First-principles data

PBEsol gives ScGaO3 [R32, rhombohedral] an electron effective mass of 0.37 m_0.
PBE gives ordered ZnSn0.25Ge0.25Si0.5N2 [P1, triclinic] an electron effective mass of 0.22 m_0.
PBEsol gives tetragonal PbTiO3 [P4mm, tetragonal] (remark: doubtful) an electron effective mass of 0.83 m_0.
PBEsol gives a 2D sheet of ordered Hf0.5Zr0.5Se2 (uniaxially strained in-plane by +1.2%, normal to a shortest lattice vector) (remark: doubtful) an electron effective mass of 0.30 m_0.
PBEsol gives LuAl3O6 [R3] (on the lattice of GaAl3O6) an electron effective mass of 0.45 m_0.
PBEsol+D3(BJ) gives NaAsSe2 [R-3m, rhombohedral] an electron effective mass of 0.15 m_0.
PBE gives ordered ZnSn0.5Ge0.5O3 [R3, rhombohedral] an electron effective mass of 0.19 m_0.
r2SCAN gives ordered Hg0.5Zn0.5S [Cm, monoclinic] (-3% strain applied along the [010] axis) an electron effective mass of 0.11 m_0.
PBE+D3(BJ) gives ordered GaSe0.75S0.25 [Pm, monoclinic] an electron effective mass of 0.13 m_0.
r2SCAN gives ordered Ga0.75Al0.25P0.25As0.75 [Cm, monoclinic] (+2.4% biaxial strain parallel to (010), zero out-of-plane strain) an electron effective mass of 0.08 m_0.
PBE predicts that Ga4AlP5 [Imm2] (-3.6% biaxial strain in the (001) plane) (remark: doubtful: differences from other cells or methods may come from unequal k-meshes, smearings or other settings) has an electron effective mass of 0.31 m_0.
Experiment gives RbI (Fm-3m) an electron mass of 0.72 m_e (polaron mass, low temperature, cyclotron resonance). PBE+D3(BJ) predicts that rock-salt RbI [Fm-3m] has an electron effective mass of 0.34 m_0.
SCAN predicts that PbSnNF [Amm2, orthorhombic] has an electron effective mass of 0.26 m_0.
PBEsol predicts that LiBiTe2 [R-3m, rhombohedral] has an electron effective mass of 0.15 m_0.
optB88-vdW predicts that ordered W0.5Mo0.5SeTe [P-6m2, hexagonal] (remark: doubtful: the gap is so narrow that the bands may be inverted) has an electron effective mass of 0.71 m_0.
PBEsol predicts that ordered Mg0.5Zn0.5O [R3m, rhombohedral] ((0001) plane strained biaxially by +1.2%) has an electron effective mass of 0.23 m_0.
LDA gives ordered Sn0.25Ge0.5Si0.25O2 [Cmmm, orthorhombic] an electron effective mass of 0.26 m_0.
WC predicts that a 2D sheet of GaTe (both in-plane lattice constants changed by +0.75%) has an electron effective mass of 0.28 m_0.
rVV10 predicts that MnBr2 [C2/m] (-0.8% biaxial strain in the (001) plane) (remark: doubtful) has an electron effective mass of 1.91 m_0.
PBEsol gives RbAg3BrICl2 [P4/mmm, tetragonal] an electron effective mass of 0.23 m_0.
PBE predicts that chalcopyrite-type LiPN2 has an electron effective mass of 0.46 m_0.
PBE predicts that La2SO6 [C2/c, monoclinic] (+1.6% biaxial strain parallel to (010), zero out-of-plane strain) (remark: doubtful) has an electron effective mass of 2.48 m_0.
PBEsol gives beta-LaSc3B4O12 [R32] (-3% uniaxial strain along [1-100]) an electron effective mass of 5.29 m_0.
PBE predicts that delafossite AgTaN2 [R-3m] (+0.5% biaxial strain in the (11-20) plane) (remark: doubtful) has an electron effective mass of 0.34 m_0.
PBE gives GaYN2 [Cm, monoclinic] an electron effective mass of 0.29 m_0.
PBEsol predicts that Y3Si6N11 [P4bm, tetragonal] (-2.25% biaxial strain parallel to (110), zero out-of-plane strain) has an electron effective mass of 1.92 m_0.
When unstrained InGaZnO4 (amorphous) is measured, the electron mass is 0.34 m_e. PBEsol gives InGaZnO4 [R3m] (-4.5% uniaxial strain along [0001]) an electron effective mass of 0.19 m_0.
LDA gives PbMgS2 [R-3m, rhombohedral] an electron effective mass of 0.30 m_0.
LDA predicts that cubic CaZrO3 [Pm-3m] has an electron effective mass of 0.50 m_0.
r2SCAN predicts that ZrGeSi2O8 [P3, trigonal] has an electron effective mass of 0.64 m_0.
revPBE+D3(BJ) predicts that Cd2HgSSe2 [I-4m2, tetragonal] (remark: doubtful: the gap is so narrow that the bands may be inverted) has an electron effective mass of 0.03 m_0.
r2SCAN gives InAl6PAs6 [Imm2, orthorhombic] an electron effective mass of 0.37 m_0.